AuIn8Pd6 (#148) was studied in HISS, where its mean density of states in a window of roughly ±0.4 eV centred on EF equals 0.304 states/eV per atom.

Within WC, Ti4GaC3 (P63/mmc) is found to have a mean density of states in a window of roughly ±0.4 eV centred on EF of 0.269 states/eV per atom.

A neutral Cu interstitial defect (Cu(i)) in vanadium trifluoride (VF3) (#221) (32-atom cell) was studied in r²SCAN, where its mean density of states in a window of roughly ±0.4 eV centred on EF equals 0.585 states/eV per atom, its spin polarization near the Fermi level equals 98.71 %, its net spin magnetization integrated over the cell equals 17 μ_B and its maximum site-projected spin moment equals 1.740 μ_B.

A neutral H interstitial defect (H(i)) in AlSi2Sr (#164) (32-atom cell) was studied in M11-L, where its mean density of states in a window of roughly ±0.4 eV centred on EF equals 0.158 states/eV per atom.

Within r²SCAN, substitutional Ir (IrAl) in aluminium (Al) (#139) (6.25% Ir) is found to have a mean density of states in a window of roughly ±0.4 eV centred on EF of 0.380 states/eV per atom.

Within HSE12, AuY2 (#62) is found to have a mean density of states in a window of roughly ±0.4 eV centred on EF of 0.571 states/eV per atom.

Within GGA-PBEsol, a neutral Ti-site vacancy (VTi) (site 3 of 4) in N6NbTi4Zr (#156) (48-atom cell) (remark: doubtful: the cells may differ in a second way, such as a distortion that only some of them made, so their differences needn't come from the stated change) is found to have a mean density of states in a window of roughly ±0.4 eV centred on EF of 0.376 states/eV per atom.

Within r²SCAN, a neutral C-site vacancy (VC) (site 2 of 5) in C5Nb2WZr2 (#8) (30-atom cell) is found to have a mean density of states in a window of roughly ±0.4 eV centred on EF of 0.293 states/eV per atom.

Within r2SCAN+rVV10, Co3Cu2Ni2 (#160) is found to have a mean density of states in a window of roughly ±0.4 eV centred on EF of 0.802 states/eV per atom, a spin polarization near the Fermi level of -65.95 % and a maximum site-projected spin moment of 1.951 μ_B.

Within AM05, Al2RhRu (#225) (remark: doubtful) is found to have a mean density of states in a window of roughly ±0.4 eV centred on EF of 0.421 states/eV per atom.

A neutral Sn-site vacancy (VSn) in CaSnZn (#216) (24-atom cell) was studied in GGA-PBEsol, where its mean density of states in a window of roughly ±0.4 eV centred on EF equals 0.222 states/eV per atom.

Within GGA-PBEsol, Mn4P2Sc (#136) is found to have a mean density of states in a window of roughly ±0.4 eV centred on EF of 0.872 states/eV per atom.

A Co dopant on a Fe site (CoFe) (site 2 of 3) in Fe5Hf6Ni (#12) (1 in 10) was studied in r2SCAN+rVV10 (remark: doubtful: the cells may be in different spin or electronic states, so their differences needn't come from the stated change), where its mean density of states in a window of roughly ±0.4 eV centred on EF equals 0.561 states/eV per atom and its net spin magnetization integrated over the cell equals 5.792 μ_B.

A Ni dopant on a Pt site (NiPt) (next to 3 Mg and 6 Sn) in MgPtSn (#189) (1 in 9) was studied in GGA-PBEsol, where its mean density of states in a window of roughly ±0.4 eV centred on EF equals 0.344 states/eV per atom.

AuMg3Pt12 (#123) was studied in r²SCAN, where its mean density of states in a window of roughly ±0.4 eV centred on EF equals 0.768 states/eV per atom.

WCo4Al (P-3m1) was studied in BLYP+SOC, where its mean density of states in a window of roughly ±0.4 eV centred on EF equals 1.339 states/eV per atom, its maximum site-projected spin moment equals 1.255 μ_B and its maximum on-site orbital magnetic moment (absolute value) equals 0.094 μ_B.

Within r²SCAN, a neutral Ge-site vacancy (VGe) in GeRuTa (#187) (36-atom cell) is found to have a mean density of states in a window of roughly ±0.4 eV centred on EF of 0.551 states/eV per atom.

Within GGA-PBEsol, a neutral Ca interstitial (Ca(i)) in Ca6PtRh (#38) (24-atom cell) is found to have a mean density of states in a window of roughly ±0.4 eV centred on EF of 0.636 states/eV per atom.

Fe2LiN3Sr2 (#15) was studied in GGA-PBEsol, where its mean density of states in a window of roughly ±0.4 eV centred on EF equals 0.440 states/eV per atom and its maximum site-projected spin moment equals 1.655 μ_B.

Within OFR2, Al2CoCu3Hf2 (#156) is found to have a mean density of states in a window of roughly ±0.4 eV centred on EF of 0.503 states/eV per atom.

Ag6AsBiO8 (#146) was studied in vdW-DF3-opt2, where its mean density of states in a window of roughly ±0.4 eV centred on EF equals 0.434 states/eV per atom.

A Zn dopant on an In site (ZnIn) in Au5In2Pd (#55) (25% Zn) was studied in r2SCAN+SOC, where its mean density of states in a window of roughly ±0.4 eV centred on EF equals 0.337 states/eV per atom.

Within WC, CaGa11Pd (#2) is found to have a mean density of states in a window of roughly ±0.4 eV centred on EF of 0.357 states/eV per atom.

Ag5Zr (#12) was studied in r²SCAN, where its mean density of states in a window of roughly ±0.4 eV centred on EF equals 0.428 states/eV per atom.

Within GGA-PBEsol, a neutral Sc vacancy in Sc2CS (R-3m) (28-atom cell) is found to have a mean density of states in a window of roughly ±0.4 eV centred on EF of 0.399 states/eV per atom.

Within DFT-LDA, a Ni dopant on a Co site (NiCo) in Al5CoCu2Ru2 (#99) (1 in 4) (remark: doubtful) is found to have a mean density of states in a window of roughly ±0.4 eV centred on EF of 0.427 states/eV per atom and a net spin magnetization integrated over the cell of 0.079 μ_B.

Within GGA-PBEsol, Ag3S3Te (#11) is found to have a mean density of states in a window of roughly ±0.4 eV centred on EF of 0.242 states/eV per atom.

Within r²SCAN, Ge substituting for Ga (4-fold site) in Y2Ir4NiGa3 (C222) (1 in 9) is found to have a mean density of states in a window of roughly ±0.4 eV centred on EF of 0.623 states/eV per atom.

Within r2SCAN+rVV10, a neutral Si-site vacancy (VSi) (next to 2 Si and 8 W) in NiSi6W9 (#5) (32-atom cell) is found to have a mean density of states in a window of roughly ±0.4 eV centred on EF of 0.456 states/eV per atom.

Pd substituting for Ni in MoNiAl10 (R-3) (1 in 4) was studied in GGA-PBEsol, where its mean density of states in a window of roughly ±0.4 eV centred on EF equals 0.495 states/eV per atom.

Within HSE, neutral antisite Co on the Sc sublattice (CoSc) in CoGe2ScZr (#12) (30-atom cell) is found to have a mean density of states in a window of roughly ±0.4 eV centred on EF of 0.327 states/eV per atom, a spin polarization near the Fermi level of -3.96 %, a net spin magnetization integrated over the cell of 11.18 μ_B and a maximum site-projected spin moment of 2.119 μ_B.

Neutral antisite Pt on the Sn sublattice (PtSn) in Pt6SnTi (#123) (32-atom cell) was studied in r2SCAN+D3(BJ)+SOC, where its mean density of states in a window of roughly ±0.4 eV centred on EF equals 0.554 states/eV per atom.